Calculations on β-magnesium pyrophosphate in C2/m with DFT-LDA yield a calculated band gap of 5.4 eV.